r2SCAN+D3(BJ) gives a 2D sheet of 2H-SnS₂ (P3̄m1, #164) (1 layer) an E_vac − E_CBM of 5.2 eV. Experiment gives SnS2 (P-3m1) an electron affinity of 4.16 eV (single crystal, 300 K, slight surface contamination, possible band bending, XPS and IPES).

PBE+D3(BJ) predicts that a 2D sheet of In₄Te₂SeS has an E_vac − E_CBM of 4.4 eV.